DFT results

Al-doped wurtzite ZnO with Al on 4.17% of cation sites and charge-compensating vacancies on 2.08% of cation sites, σ = 0, Zn₄₅Al₂O₄₈ SQS (one configuration), homogeneous P reversal, wurtzite → h-BN-like → inverted wurtzite
functional: PBEsol
remark: not checked against measurements
energy barrier for polarization reversal: 105.2 meV per formula unit
energy of the switched state relative to the initial state, with the dopant sites unchanged: 0.1 meV per formula unit

amorphous HfO2 on amorphous Al2O3, O atom (bonded to 1 H at 1.01 Å, 1 Al at 1.84 Å and 1 Hf at 2.09 Å; bonded to the added H; 0.4 Å into the amorphous HfO2 from the interface) at interstitial H (charge +1; 0.6 Å into the amorphous HfO2 from the interface) in a stack
functional: HSE06 ΔSCF
remark: atoms' shifts narrowly missed their lab check; one small model of the interface; includes a wider rearrangement of the stack
O 1s chemical shift from the average binding energy in the bulk-like region of the amorphous HfO₂ in the absence of the defect: 2.16 eV

sinoite (Si₂N₂O), B-C pair (B_Si–C_N), charge -1, spin 1/2, about C1 symmetry, nucleus: O with 2 Si at 1.62 to 1.64 Å, 2.8 Å from the atom with the most spin
functional: HSE06
isotropic hyperfine parameter a for ¹⁷O: -21.4 MHz
¹⁷O anisotropic hfi parameter (A∥ − a)/2: -2.79 MHz
¹⁷O quadrupolar coupling constant CQ: -5.32 MHz
quadrupolar asymmetry parameter ηQ: 0.06
Voronoi spin population of the atom: 0.021 electrons
s-orbital spin population in the atom's PAW sphere: 0.002 electrons

a parallel bilayer of CaI2 midway between AbC AbC and AbC BcA stacking, sites lettered from the bottom, anions in capitals
functional: HSE06-D3(BJ) on r2SCAN+rVV10 geometries
remark: not checked against measurements; sensitive to the layer spacing, which this method didn't relax
relative energy with respect to AbC AbC stacking: 27.91 meV per unit cell

SiO2 on GaN(1-100), O vacancy (charge +2; 1.4 Å into the amorphous SiO2 from the interface; nearest its centre are Si at 2.2 Å, O at 2.3 Å and O at 2.3 Å) in a stack
functional: PBEsol on HSE06 geometries
remark: atoms' shifts narrowly missed their lab check; one small model of the interface
defect-induced Si 2p BE shift in the initial-state approximation (one atom, 2.2 Å from the defect center): 2.14 eV
initial-state contribution to the defect-induced O 1s binding-energy shift ΔEB of an individual atom 2.3 Å from the defect center (algebraically lower of 2 distinct shifts at that distance): 1.30 eV
defect-induced initial-state O 1s binding-energy shift for one atom 2.3 Å from the defect center (higher-valued of 2 site types at that distance): 1.60 eV
defect-induced N 1s BE shift in the initial-state approximation (one atom, 2.4 Å from the defect center): 1.43 eV
defect-induced O 1s BE shift in the initial-state approximation (one atom, 2.5 Å from the defect center): 0.87 eV
defect-induced Si 2p BE shift in the initial-state approximation (one atom, 2.7 Å from the defect center): 1.25 eV

the reaction HCOOH* → COOH* + H* on Ir(111) precovered with 1.9 (MeCp) per nm², 1.61 nm² cell
functional: optB88-vdW//rev-vdW-DF2
remark: the same calculation in rev-vdW-DF2 missed its lab check on clean surfaces' barriers
activation energy from the adsorbed reactant: 0.42 eV
transition-state energy relative to the separately adsorbed products: 1.17 eV

amorphous mixed oxide of indium, gallium and zinc in the atomic proportions 2:1:2, hydroxyl's O at interstitial H (charge -1; with two electrons trapped on metals)
functional: r²SCAN
remark: such values missed their lab check; a learned potential made the glass; most sites may ionize in a larger cell; some sites aren't minima in HSE06; most sites include a lasting rearrangement of the glass; most sites are probably less stable than at charge +1
30-site mean of the magnitude of C_Q = eQV_zz/h for O-17: 5.35 MHz
unsigned ¹⁷O QCC (C_Q), min. over 30 sites: 3.19 MHz
highest absolute value of C_Q(¹⁷O) across 30 sites: 7.16 MHz
site-to-site variation in the absolute ¹⁷O quadrupole coupling constant C_Q (1σ, 30 sites): 1.09 MHz
mean absolute value of C_Q(O-17) over the 3 sites bonded to 2 In: 6.24 MHz
absolute value of C_Q(¹⁷O), averaged over the 3 sites with 2 In + 1 Ga coordination: 4.37 MHz

decomposition of adsorbed SiBrI to adsorbed SiI and adsorbed Br on silicon-terminated HfSi(210) (indexed with b < c < a)
functional: harmonic transition-state theory on rev-vdW-DF2
remark: this method missed its lab check on barriers
log10(kf/s⁻¹) at 200 °C: 11.5
log10(kf/s⁻¹) at 300 °C: 11.7
log10(kf/s⁻¹) at 400 °C: 11.9
log10 kb (s⁻¹ per site, unit coverages) at 300 °C: 10.2